| Crystal | Symmetry | Case | Theory | Remark | Result |
|---|---|---|---|---|---|
| ruthenium(0001) carrying a quarter monolayer of oxygen in hcp hollows, (2×2) | - | band of the rock of CH3 bonded to Pt (mixed with the bend of CH bonded to two C and Pt; 5 modes per cell) at the reacting site after the step Pt(MeCp)Me3 → Pt(MeCp)Me2* + Me*, simulation cell of 1.0 nm² | DFT (PBEsol) | such values missed their lab check in r2SCAN+rVV10; the product may have lower forms | intensity-weighted mean harmonic frequency 806 cm⁻¹ |
| cubic ZrC | Fm-3m, No. 225 | osmium diffusing by the vacancy mechanism, C sublattice, paired with V_C, rich limits at the elemental references or the onset of spontaneous vacancy formation, other compounds not considered | optB86b-vdW on r2SCAN geometries | the same calculation in r2SCAN missed its lab check; diffusion in real samples may be far faster | diffusion activation energy at the equilibrium vacancy concentration under Zr-rich conditions 1.62 eV; diffusion activation energy at the equilibrium vacancy concentration under C-rich conditions 2.81 eV |
| H-terminated Ge(111) | - | reaction GeH4(g) + H* → GeH3* + H2(g) (exchange with a surface group; the molecule's Ge atom gives one of its own H atoms to the leaving group, and takes the surface's) at a surface Ge atom, surface supercell of 1.25 nm² | transition-state theory on rev-vdW-DF2//r2SCAN+rVV10 | not checked against measurements | log10 of the number of barrier crossings per second per free site from the gas at 1 Torr, 300 °C -10.7; log10 of the number of barrier crossings per second per free site from the gas at 1 Torr, 400 °C -8.3; log10 of the number of barrier crossings per second per free site from the gas at 1 Torr, 500 °C -6.5 |
| In-Zn-O in the amorphous phase (In:Zn at. ratio 2:1) | - | O atom (bonded to 3 In and 1 Zn; 2.76 Å from the defect) at an O vacancy holding one H (charge -1; as H on metal; the missing O was bonded to 3 In; nearest metals In at 1.7 Å, In at 1.9 Å, In at 2.2 Å, In at 3.3 Å and In at 3.7 Å) | LAK on r2SCAN geometries | such values missed their lab check; a learned potential made the glass; it may ionize in a larger cell; metals trap two of the electrons, and in HSE06 such forms are almost never as stable as charge +1 | ¹⁷O QCC (C_Q) 2.21 MHz |
| orthorhombic (Pca2_1) Hf₀.₅Zr₀.₅O₂(001) ferroelectric capacitor with O-terminated IrO₂(100) electrodes at zero bias | - | 8 cation planes thick, ordered alloy, rutile IrO2 strained to fit the film, abrupt single-domain model, polarization counted from cubic fluorite, with 1/2 O removed for each outermost cation at its top interface, polarized away from the top interface, at the interface that the polarization points toward | r2SCAN+rVV10 | not checked against measurements; the film reconstructed here | height of the first electrode layer above the film's outermost cations 1.49 Å; rumpling of the electrode's first atomic plane 0.51 Å; Q_Bader/A of the electrode's nearer half -2.48 e/nm²; mean Bader charge q_Bader of the film's outermost O -1.15 e; greatest out-of-plane protrusion of the film's O atoms past its interfacial cation layer 1.23 Å |
| diffusion of B_i along the (101) twin interface in NiSi (MnP type) | - | - | r2SCAN meta-GGA | not checked against measurements; a path might leave an antisite behind | migration barrier E_m, [010] direction 1.51 eV; migration barrier E_m, [-101] direction 1.41 eV; minimum migration barrier over directions, relative to the bulk value 0.46 eV; migration barrier in the easiest direction minus the bulk's, plus the segregation energy -1.68 eV |
| LaCl₃ (10-10) | - | top La atom (originally bonded to 8 Cl) carrying 2 SCH3 (the surface has 2 Cl fewer), cell area 1.96 nm² | r2SCAN+rVV10 | - | atomic charge of La from Bader analysis 2.08 e; total net charge on the ligands (Bader) -1.18 e; Δz of the La atom (positive outward) 0.02 Å; smallest bond length linking the lanthanum atom to the surface 2.90 Å; number of surface atoms still bonded to the La atom 6 |
| alpha-quartz GeO₂ | P3₁21, No. 152 | substitutional magnesium impurity at the germanium site, N↑ − N↓ equivalent to 0 μB at q = 0 and 1 μB at q = -1, higher-lying local minimum at q = -1 | r2SCAN meta-GGA | it has rearranged away from the named sites; one vibration describes it poorly; from an extrapolated curve; such barriers missed their lab check, and real ones can be far lower | classical e⁻ capture barrier (CCD curve crossing, q_initial = 0) 0.59 eV; Marcus barrier for electron capture in charge state 0 0.53 eV; Marcus hole-capture barrier, q = -1 0.50 eV |